Calculated properties

We ran mTASK on Li2TaBiO6 [R3] and found that its electron effective mass is 0.63 m_e. We ran HSE06 on PbCd2S3 [P3m1] (remark: doubtful) and found that its electron effective mass is 0.68 m_e. We ran PBEsol on Na4TeO5 [I4] (+0.5% biaxial strain in the (110) plane) and found that its electron effective mass is 0.46 m_e. We ran rev-vdW-DF2 on Pb3As2O8 [C2/m] (in the Pb3P2O8 lattice) (remark: doubtful: it relaxed to a cell whose proportions differ from the given one's by over 8%) and found that its electron effective mass is 0.59 m_e. When Ba4As2S [Fd-3m] is calculated with PBEsol, the electron effective mass is 0.38 m_e. We ran r2SCAN+D3(BJ) on Pd4Te3SeCl8 [Cm] and found that its electron effective mass is 0.73 m_e. When CaAg2S2 [P-3m1] (pressure: 10 GPa) is calculated with HSE06, the electron effective mass is 0.23 m_e. When CsB3S5 [P1] is calculated with PBEsol, the electron effective mass is 1.05 m_e. We ran r2SCAN on ordered Mg0.25Cd0.75Se0.25Te0.75 [R3m] and found that its electron effective mass is 0.12 m_e. When InAs7O12 [P1] is calculated with HSE06+D3(BJ) (remark: doubtful), the electron effective mass is 1.66 m_e. When SnSi4C5 [R3m] is calculated with mBJ, the electron effective mass is 0.39 m_e. We ran rev-vdW-DF2 on ScGa2BN4 [R3m] and found that its electron effective mass is 0.26 m_e.